{"formula": "tetragonal potassium azide", "case": "-2% uniaxial strain along [100]", "xc": "DFT (PBEsol)", "E_strain [meV per atom]": 0.813, "uniaxial stress σ (positive in tension) [GPa]": -0.808}
{"formula": "PtRb2Se2", "sg": "Immm", "case": "+2.4% biaxial strain in the (100) plane", "xc": "B3LYP", "lowest optical phonon frequency at Γ (imaginary shown as negative) [cm⁻¹]": 39.84}
{"formula": "KRhS2", "sg": "R-3m", "xc": "DFT (PBEsol)", "remark": "doubtful: the gap is so narrow that the bands may be crossed or inverted", "calculated VBM–CBM gap [eV]": 0.02}
{"formula": "SnNiF6", "sg": "R-3", "case": "-3% uniaxial strain along [0001]", "xc": "DD-r2SCANH", "magnetic moment [Bohr magnetons per atom]": 0.25}